DFT results

We ran r²SCAN on an Er-for-Ce substitution (ErCe) in ceria (cerium dioxide) and found that its Bader charge of the Er atom in charge state +2 is 2.22 e, its Bader charge of the Er atom in charge state +1 is 2.23 e and its Bader charge of the Er atom in charge state -1 is 2.24 e.